Simulation summary

At the PET-OMat-S (machine-learned potential) level, Fe$_7$Ni (space group Pmmm, No. 47) (biaxial ε$_∥$ = -2%, (100) plane) shows a strain energy E$_s$ of 4.651 meV per atom and an average in-plane stress (tensile positive) of -3.121 GPa.

According to MEAM (force field), Fe$_3$Ni (space group P2/m, No. 10) (-1% strain applied along the [100] axis) has a strain energy E$_s$ of 1.097 meV per atom and a longitudinal stress in uniaxial tension (+) or compression (−) of -3.059 GPa.

At the GAM level, Hg₂Cd₄SeSTe₄ (space group C222) (+1% biaxial strain in the (001) plane) shows a strain energy E$_s$ of 0.480 meV per atom and an average in-plane stress (tensile positive) of 0.336 GPa.

At the PET-MAD-S 1.6+D3(BJ) (machine-learned potential) level, C$_3$H$_9$ClSi (space group P2$_1$/m, No. 11) (under +3.6% shear between [001] and [010]) shows a strain energy E$_s$ of 0.180 meV per atom and a τ$_{shear}$ of 0.143 GPa.